Computed values

- InGa3Al4P8 in R3m, rhombohedral, Vac_P^{×} (site 8 of 8), cell size N_atoms = 48: LDA (remark: doubtful) total spin moment ms of the cell 0.001 μ_B, largest local magnetic moment (spin contribution) 0.000 μ_B
- MnAg3Se4 in I-42m, tetragonal, Re_Mn, substitution level 1/4: HSE06 total spin moment ms of the cell 8.009 μ_B, largest local magnetic moment (spin contribution) 4.042 μ_B